Simulation summary

Q: What does LAK give for Lu2MgGe2 (#127) (r2SCAN structure)?
A: The ballistic conductance per unit area across the (001) plane is 0.287 ×10¹⁵ S/m², the ballistic conductance per unit area across the (100) plane is 0.197 ×10¹⁵ S/m², the ballistic conductance per unit area across the (110) plane is 0.185 ×10¹⁵ S/m², the ballistic conductance per unit area across the (101) plane is 0.275 ×10¹⁵ S/m² and the ballistic conductance per unit area across the (111) plane is 0.264 ×10¹⁵ S/m².

Q: What does rev-vdW-DF2 give for an ordered monolayer of the alkyne C14H26 (Ge-H* + R-C≡CH → Ge-CH=CHR*, R = dodecyl) on Ge(100)-(2×1), with one H on each dimer atom (3.13 molecules per nm², 1 per cell) (remark: this kind of calculation missed its lab check)?
A: The film thickness from the topmost atom of the uncoated substrate to the topmost atom of the monolayer, ignoring hydrogen is 10.4 Å.

Task: estimate the optB86b-vdW result for a bilayer of WSSe (Se-W-S from the bottom) on MoSSe (S-Mo-Se from the bottom) in AbA CbC stacking (sites lettered from the bottom, anions in capitals, strained to a common lattice) (remark: not checked against measurements; sensitive to the choice of valence shells).
Answer: stacking energy relative to AbA BaB 28.20 meV per unit cell and vertical separation between the closest atomic planes of neighboring layers 3.365 Å

Q: What does harmonic transition-state theory on r²SCAN+rVV10//rev-vdW-DF2 give for the reaction Zn(hfac)* → Zn* + hfac* on Rh(111) (hfac: hexafluoroacetylacetonate) (remark: the same calculation in rev-vdW-DF2 missed its lab check on barriers; the slab's lower magnetic state isn't used)?
A: The lg(k_fwd/s⁻¹) at 200 °C is 8.6, the lg(k_fwd/s⁻¹) at 300 °C is 9.4, the lg(k_fwd/s⁻¹) at 400 °C is 9.9 and the lg(k_rev/s⁻¹) at 300 °C, site-normalised, unit coverages is 10.9.

Q: What does harmonic transition-state theory on optB88-vdW//rev-vdW-DF2 give for detachment of CO from surface-bound Ir(CO), with both CO and Ir staying adsorbed, on Ir(111) (remark: the same calculation in rev-vdW-DF2 missed its lab check on barriers)?
A: The lg(k_fwd/s⁻¹) at 200 °C is 6.9, the lg(k_fwd/s⁻¹) at 300 °C is 7.9, the lg(k_fwd/s⁻¹) at 400 °C is 8.5 and the lg(k_rev/s⁻¹) at 300 °C, site-normalised, unit coverages is 9.3.

Q: What does HSE06 on r²SCAN geometries give for an O atom (neighbours In at 2.04 Å (which has 5 O), In at 2.04 Å (5 O), In at 2.13 Å (6 O); 2.35 Å from the defect) at an O vacancy (charge +2; the missing O was bonded to 3 In and 1 Zn; nearest metals In at 2.3 Å, In at 2.7 Å, Zn at 2.7 Å, In at 2.8 Å and In at 3.4 Å) in amorphous phase of In-Ga-Zn-O with 5:1:3 cation stoichiometry (remark: such values missed their lab check; a learned potential made the glass; includes a lasting rearrangement of the glass)?
A: The ¹⁷O NMR quadrupolar coupling parameter C_Q is 5.95 MHz and the asymmetry ηQ of the quadrupole coupling tensor is 0.16.

Task: estimate the r²SCAN result for a silicon vacancy defect (Vac(Si)) in Hf2Si (#140) (remark: this method missed its lab check on diffusion in compounds; a lower path may exist).
Answer: basal-plane migration energy 6.42 eV and Ea for diffusion in the a–b plane, formation energy included, stoichiometric material at 300 °C 9.13 eV

Q: What does r²SCAN+rVV10 give for an inhibitor layer of pentanenitrile (bound by BuCN → C5H8N* + ½ H2) on clean Cu(111) (1.48 nm² cell) (remark: this method missed its lab check on layers' densities and losses; the full layer is unfavourable at 200 °C and 100 Pa; this layer may not form)?
A: The reaction energy per molecule for raising the grafting density from 5.4 to 6.1 nm⁻² is 0.27 eV and the reaction energy per molecule for raising the grafting density from 6.1 to 6.7 nm⁻² is 0.68 eV.

Task: estimate the RPBE-D3//r²SCAN+rVV10 result for atomic F adsorbed on α-cristobalite SiO2(101) with 4.9 Si-H per nm² (coverage 0.61 per nm²) (remark: not checked against measurements; at best metastable, as a reacted form is lower in r2SCAN+rVV10; a bond of the surface opens).
Answer: Ead (negative values indicate attraction to the surface) -0.96 eV and adsorption energy referenced to half a gas-phase F2 molecule 0.01 eV

Task: estimate the harmonic transition-state theory on optB88-vdW//rev-vdW-DF2 result for the reaction HI* → H* + I* on Sc/Si-terminated ScSi(010) (axes c < a < b) (remark: the same calculation in rev-vdW-DF2 missed its lab check on barriers; the saddle is mainly another motion than the bond's breaking).
Answer: lg(k_fwd/s⁻¹) at 200 °C 12.0, lg(k_fwd/s⁻¹) at 300 °C 12.1, lg(k_fwd/s⁻¹) at 400 °C 12.2 and log10 of the fraction of gas-phase collisions with the surface that lead to reaction at 300 °C 0.0

Q: What does optB88-vdW//rev-vdW-DF2 give for adsorbed SiI3 on Mo(321) (remark: the same calculation in rev-vdW-DF2 missed its lab check; some starts fell apart, so it may be short-lived)?
A: The ΔEf (vs. HI(g), SiH4(g), H2(g)) is -4.93 eV.

Task: estimate the rev-vdW-DF2//r²SCAN+rVV10 result for the reaction O-H* + Si2Cl6 → O-Si(SiCl3)Cl2* + HCl (first ligand exchange; SiCl3 = trichlorosilyl) on OH-covered bixbyite In2O3(111), bridging OH site density 3.4 per nm² (1.78 nm² cell) (remark: not checked against measurements).
Answer: ΔE_ads before reaction (negative if bound) -1.26 eV and energy of the separated products relative to the separated reactants, at the best site found -0.97 eV